At the r²SCAN+rVV10 level, N2O adsorbed on bare Ir(111) (coverage 0.98 per nm², intact) (remark: at best metastable, as a reacted form is lower in r2SCAN+rVV10) shows a d_min(O_ads-Ir_surf) of 2.04 Å, a d_min(N_ads-Ir_surf) of 1.98 Å, a largest change in d(N–O) from the free to the adsorbed molecule of 0.158 Å and a maximum change in N–N bond length upon adsorption of 0.070 Å.